DFT results

crystal & space group & case & method & calculated band gap Eg [eV] \\
\hline
Na2Th3Te6 & C2/m & - & r²SCAN+rVV10 & 0.00 \\
Cu3PO4 & C2/m & no spin & r²SCANh & 1.46 \\
PbZn26O27 & F-43m & - & HSE06 & 1.58 \\
SrZnOTe & P63mc & - & HSE06+D3 & 3.06 \\